DFT results

Calculations on rhombohedral Y2RuNi3 (R-3m) with vdW-DF-C09 yield an electronic DOS in a window of about ±0.2 eV centered on the Fermi energy of 0.853 states/eV per atom.
With SOGGA, we obtain for tetragonal Zn4Si (I-42m) an electronic DOS in a window of about ±0.2 eV centered on the Fermi energy of 0.306 states/eV per atom, an isotropically averaged Drude plasma energy of 7.111 eV, an in-plane Drude plasma frequency of 7.184 eV, a Drude plasma frequency for light polarized along c of 6.962 eV, a bulk resistivity × MFP, directional mean of 10.68 10⁻¹⁶ Ω m² and a resistivity–mean free path product in the basal plane of 10.61 10⁻¹⁶ Ω m².
With r²SCAN, we obtain for CaCuGeH (P4/nmm) an electronic DOS in a window of about ±0.2 eV centered on the Fermi energy of 0.323 states/eV per atom.
Calculations on tetragonal Mg2Pt (I4/mcm) with BEEF-vdW (remark: doubtful) yield an electronic DOS in a window of about ±0.2 eV centered on the Fermi energy of 0.252 states/eV per atom.
With DFT-LDA, we obtain for BAl3Sb4 (R3m) (at 1 GPa) an electronic DOS in a window of about ±0.2 eV centered on the Fermi energy of 0.034 states/eV per atom.
With TPSS, we obtain for hexagonal ZrAgGa (P-6m2) (lattice fixed to that of ZrAgAl) an electronic DOS in a window of about ±0.2 eV centered on the Fermi energy of 0.682 states/eV per atom and a Fermi velocity averaged over the Fermi surface of 3.761 10⁵ m/s.
With GGA-PBEsol, we obtain for monoclinic Ca2N2F (C2/c) (lattice fixed to that of Ba2N2F) an electronic DOS in a window of about ±0.2 eV centered on the Fermi energy of 0.462 states/eV per atom.
With r²SCAN, we obtain for La2GeSi (Amm2) an electronic DOS in a window of about ±0.2 eV centered on the Fermi energy of 0.820 states/eV per atom, a Fermi velocity averaged over the Fermi surface of 3.120 10⁵ m/s, an isotropically averaged Drude plasma energy of 3.142 eV and a bulk resistivity × MFP, directional mean of 18.51 10⁻¹⁶ Ω m².
Calculations on orthorhombic Ti3N (Cmmm) (lattice fixed to that of Ti3O) with optPBE-vdW yield an electronic DOS in a window of about ±0.2 eV centered on the Fermi energy of 0.685 states/eV per atom and a Fermi velocity averaged over the Fermi surface of 2.700 10⁵ m/s.
With GGA-PBEsol, we obtain for cubic RuRhCdSn (F-43m) (lattice fixed to that of RuRhZnSn) an electronic DOS in a window of about ±0.2 eV centered on the Fermi energy of 0.310 states/eV per atom and a Fermi velocity averaged over the Fermi surface of 7.206 10⁵ m/s.
With DFT-LDA, we obtain for Sc3Pd2Ru (P4/mmm) an electronic DOS in a window of about ±0.2 eV centered on the Fermi energy of 0.537 states/eV per atom.
Calculations on trigonal Y2ZrN3 (P-3m1) (under an applied pressure of 16 GPa) with HSE yield an electronic DOS in a window of about ±0.2 eV centered on the Fermi energy of 0.152 states/eV per atom.
Calculations on La2PtPb3 (Imm2) with TM yield an electronic DOS in a window of about ±0.2 eV centered on the Fermi energy of 0.621 states/eV per atom.
Calculations on tetragonal MgCu2Al3 (P4/mmm) with SCAN yield an electronic DOS in a window of about ±0.2 eV centered on the Fermi energy of 0.282 states/eV per atom.
With rev-vdW-DF2, we obtain for orthorhombic TaPt2 (Immm) an electronic DOS in a window of about ±0.2 eV centered on the Fermi energy of 0.521 states/eV per atom and a Fermi velocity averaged over the Fermi surface of 6.088 10⁵ m/s.
Calculations on rhombohedral NbZrCN (R3m) with HSE yield an electronic DOS in a window of about ±0.2 eV centered on the Fermi energy of 0.281 states/eV per atom and a Fermi velocity averaged over the Fermi surface of 7.634 10⁵ m/s.
With SOGGA, we obtain for tetragonal YRh4P3 (P4/mmm) an electronic DOS in a window of about ±0.2 eV centered on the Fermi energy of 0.419 states/eV per atom.
With r²SCAN, we obtain for cubic PtIn2 (Fm-3m) (uniaxial [110] strain of +1.5%) an electronic DOS in a window of about ±0.2 eV centered on the Fermi energy of 0.364 states/eV per atom, a Fermi velocity averaged over the Fermi surface of 11.84 10⁵ m/s, a strain-induced change in total energy of 1.545 meV per atom and a longitudinal stress in uniaxial tension (+) or compression (−) of 1.447 GPa.
With DFT-LDA, we obtain for trigonal Ga2BSb3 (P3m1) an electronic DOS in a window of about ±0.2 eV centered on the Fermi energy of 0.041 states/eV per atom.
Calculations on rhombohedral Hf2TiC2 (R-3m) with HSE yield an electronic DOS in a window of about ±0.2 eV centered on the Fermi energy of 0.368 states/eV per atom.
With SCAN+rVV10, we obtain for cubic Mg6Al2N (Fm-3m) an electronic DOS in a window of about ±0.2 eV centered on the Fermi energy of 0.428 states/eV per atom.
Calculations on MoRhNi (P63/mmc) with DFT-LDA yield an electronic DOS in a window of about ±0.2 eV centered on the Fermi energy of 1.756 states/eV per atom and a largest on-site spin moment of 0.000 μB.
With PBEsol+D3(BJ), we obtain for orthorhombic InGaAs2 (Pmm2) an electronic DOS in a window of about ±0.2 eV centered on the Fermi energy of 0.362 states/eV per atom.
Calculations on TiCu2Al (Fm-3m) (-1% biaxial strain in the (110) plane) with GGA-PBEsol yield an electronic DOS in a window of about ±0.2 eV centered on the Fermi energy of 0.417 states/eV per atom, a Fermi velocity averaged over the Fermi surface of 5.025 10⁵ m/s, a strain-induced change in total energy of 2.519 meV per atom and a direction-averaged in-plane stress σ_ip (positive for tension) of -3.148 GPa.
Calculations on hexagonal Sc3Au2Zn3 (P-62m) with DFT-LDA yield an electronic DOS in a window of about ±0.2 eV centered on the Fermi energy of 0.802 states/eV per atom.
Calculations on cubic ScNbCo4 (F-43m) ((110)-plane biaxial strain: +2%) with AM05 yield an electronic DOS in a window of about ±0.2 eV centered on the Fermi energy of 1.344 states/eV per atom.
Calculations on tetragonal MoMgZn2 (P4/mmm) (lattice fixed to that of MoAgZn2) with r²SCAN yield an electronic DOS in a window of about ±0.2 eV centered on the Fermi energy of 0.455 states/eV per atom, a Fermi velocity averaged over the Fermi surface of 5.798 10⁵ m/s, an isotropically averaged Drude plasma energy of 5.917 eV, an in-plane Drude plasma frequency of 6.433 eV, a Drude plasma frequency for light polarized along c of 4.717 eV and a bulk resistivity × MFP, directional mean of 9.846 10⁻¹⁶ Ω m².
With GGA-PBEsol, we obtain for rhombohedral HfCoNiSi3 (R3m) an electronic DOS in a window of about ±0.2 eV centered on the Fermi energy of 0.351 states/eV per atom.
With SCAN, we obtain for monoclinic WMoSiGe3 (Cm) (uniaxial [100] strain of -1%) an electronic DOS in a window of about ±0.2 eV centered on the Fermi energy of 0.117 states/eV per atom.
Calculations on orthorhombic V2TaSn (Cmcm) (-2.25% biaxial strain parallel to (001), zero out-of-plane strain) with BLYP yield an electronic DOS in a window of about ±0.2 eV centered on the Fermi energy of 0.889 states/eV per atom.
With SCAN, we obtain for tetragonal TaAu (P4/nmm) (uniaxial [100] strain of +1.2%) an electronic DOS in a window of about ±0.2 eV centered on the Fermi energy of 0.713 states/eV per atom and a Fermi velocity averaged over the Fermi surface of 5.491 10⁵ m/s.
With HSE, we obtain for trigonal SrGa2Ge2 (P-3m1) an electronic DOS in a window of about ±0.2 eV centered on the Fermi energy of 0.104 states/eV per atom.